DFT results

HfSH2 (space group No. 160), on the lattice of HfSeH2 by HSE06 (remark: without LO-TO splitting) → top zone-centre optical mode 1406 cm-1
LiAg5Sb2O8 (space group No. 81) by MACE-MPA-0 (machine-learned potential) → formation enthalpy -0.88 eV per atom
K2NaIrH6 (space group Fm-3m), +1.6% biaxial strain in the (110) plane, other dimensions held by DSH → calculated direct gap Eg,dir 5.831 eV
Y2C3N6 (space group No. 12), -4.5% biaxial strain in the (001) plane by PBEsol → strain energy Es 29.03 meV/atom, mean in-plane normal stress in the tension-positive convention -8.901 GPa
CsRbThSnS4 (space group No. 10) by MACE-MPA-0 (machine-learned potential) → B0 34 GPa
Nb4MoAl intermetallic (space group No. 123) by PBEsol → volume 16.8 Å^3/atom
Pb2Sn2HgS5 (lead tin mercury sulfide) (space group No. 8), +0.75% biaxial strain in the (010) plane by WC → calculated direct gap Eg,dir 0.572 eV
ordered Ge0.5Si0.5O2 (space group No. 65), -2% biaxial strain in the (001) plane by MACE-MPA-0+D3(BJ) (machine-learned potential) → volume 8.5 Å^3/atom
RuPSe (space group P21/c), +2.25% biaxial strain in the (001) plane by MN12-SX → calculated bandgap energy 1.05 eV
Ta2PtGa3 intermetallic (space group No. 166) by r2SCAN+SOC → volume 15.4 Å^3/atom
Sr3Hg2Mg2P4 (strontium mercury magnesium phosphide) (space group No. 164) by LDA → formation enthalpy -0.80 eV per atom
SrPtNi intermetallic (space group No. 74) by HSE06 → volume 18.3 Å^3/atom
LaCuPb intermetallic (space group No. 186), on the lattice of LaAgPb by r2SCAN (remark: without LO-TO splitting) → top zone-centre optical mode 130 cm-1
TiVCr4 intermetallic (space group No. 216) by PBEsol → formation enthalpy -0.04 eV per atom
Ca2Ni intermetallic (space group No. 140) by PBEsol → calculated density 3.102 g cm⁻³, average nearest-neighbor distance 2.985 Å, unit-cell parameter a 7.004 Å, length of lattice vector c 6.061 Å, mean Ni-site bond distance (CN = 10) 2.994 Å
LuSbI6 (space group No. 5), -1% biaxial strain in the (001) plane by r2SCAN+D3(BJ) → strain energy Es 0.896 meV/atom, mean in-plane normal stress in the tension-positive convention -0.349 GPa